Computed values

pair of neutral He and Hf atoms in vacuum, lowest unrestricted SCF solution located | scalar-relativistic PBE0 (remark: unlike r2SCAN's) | net number of unpaired spins at a separation of 0.2 Å: 4